Computed values

[r2SCAN] Sb₄SSeTe₄, isolated sheet, +2% uniaxial strain along a shortest lattice vector (remark: doubtful): ionization potential (IP) = 5.12 eV
[PBE0@PBE] tin monoselenide, isolated sheet, +6% biaxial strain in its plane: ionization potential (IP) = 5.46 eV
[WC] Sn₂SSe, isolated sheet, +1.5% biaxial strain in its plane: ionization potential (IP) = 4.51 eV
[optPBE-vdW] Hf₄ZrSe₁₀, isolated sheet, +1.5% biaxial strain in its plane: ionization potential (IP) = 5.95 eV
[PBEsol+U] PuCl3, sheet: ionization potential (IP) = 6.87 eV
[LDA] indium(III) bromide, isolated sheet: ionization potential (IP) = 7.43 eV
[LDA] SnMoS₄, isolated sheet, +1.6% biaxial strain in its plane: ionization potential (IP) = 6.28 eV
[r2SCAN] Sn₄Se₃Te, isolated sheet, +2.25% biaxial strain in its plane: ionization potential (IP) = 4.84 eV
[PBEsol] B₂NSb, isolated sheet, +2.25% biaxial strain in its plane: ionization potential (IP) = 4.58 eV
[HSE06] cadmium bromide, isolated sheet, +1% uniaxial strain in its plane, at right angles to a shortest lattice vector: ionization potential (IP) = 8.00 eV
[HSEsol] Hf2S3Se, sheet: ionization potential (IP) = 6.64 eV
[WC] WS2, sheet, -1% biaxial strain in its plane: ionization potential (IP) = 5.62 eV
[N12-SX] PbFI, isolated sheet, +1% uniaxial strain in its plane, at right angles to a shortest lattice vector: ionization potential (IP) = 7.01 eV
[r2SCAN] TiSn₂Se₆, isolated sheet, +4% biaxial strain in its plane: ionization potential (IP) = 6.34 eV
[r2SCAN] indium monotelluride, isolated sheet: ionization potential (IP) = 5.65 eV
[HSEsol] Sn₂ZrS₆, isolated sheet: ionization potential (IP) = 7.32 eV